First-principles data

| formula | system | method | remark | result |
|---|---|---|---|---|
| clean Si(100)-p(2×2) surface with asymmetric dimers | Cl atom (bonded to Si of the surface) of the adsorbed product of the step SiMe3Cl → SiMe3* + Cl*, coverage 0.85 per nm² | r²SCAN+rVV10 | the product may have lower forms | bond length Cl-Si (to the surface) 2.09 Å; height above the adsorbate-free surface's top heavy atom 1.6 Å |
| pristine RuAl(110) | Cl atom (bonded to Si, and to Ru of the surface; one of 2 alike) of intact adsorbed SiMeCl3, coverage 1.00 per nm² | r²SCAN+rVV10 | at best metastable, as a reacted form is lower | bond length Cl-Si 2.07 Å; bond length Cl-Ru (to the surface) 2.61 Å; height above the adsorbate-free surface's top heavy atom 2.7 Å |
| Ru(0001)-(2×2) with 0.25 ML of O in hcp sites | Cl atom (in Cl2Si; bonded to Si, and to Ru of the surface) of reacted SiCl4 (split into Cl2Si (on O and Ru) and 2 × Cl (on Ru)), coverage 0.99 per nm² | r²SCAN+rVV10 | other products may be lower | bond length Cl-Si 2.21 Å; bond length Cl-Ru (to the surface) 2.54 Å; height above the adsorbate-free surface's top heavy atom 1.3 Å |
| bare CoSi2(111), ending in a Si-Co-Si trilayer | Cl atom (bonded to Si; one of 2 alike) of intact adsorbed SiCl2, coverage 0.91 per nm² | r²SCAN+rVV10 | - | bond length Cl-Si 2.06 Å; height above the adsorbate-free surface's top heavy atom 2.9 Å |